Simulation summary

Task: estimate the rev-vdW-DF2 result for solid Al2(C6H14NO)2(Me)4 (C6H14NO has SMILES CC(C)N([O-])C(C)C) (molecular crystal, space group P-1, 1 formula unit per primitive cell).
Answer: mean Al-O bond length 1.885 Å, mean Al-C bond length 1.972 Å, shortest intermolecular H-H contact 2.22 Å, shortest intermolecular C-H contact 2.92 Å and shortest intermolecular C-C contact 3.49 Å